DFT results

r²SCAN run on InGaZnO4 (amorphous, low density, 5.24 g/cm³), Zn atom (bonded to 4 O; 3.32 Å from the defect) at an O vacancy (charge +2; the missing O was bonded to 1 Ga and 2 Zn; nearest metals Zn at 2.1 Å, Zn at 3.1 Å, Zn at 3.3 Å, Zn at 3.4 Å and In at 3.4 Å) (remark: such values missed their lab check; a learned potential made the glass; includes a lasting rearrangement of the glass; the sign means little, as η is near 1) finished: ⁶⁷Zn quadrupole coupling C_Q (eQV_zz/h) = -22.3 MHz, EFG tensor asymmetry = 0.94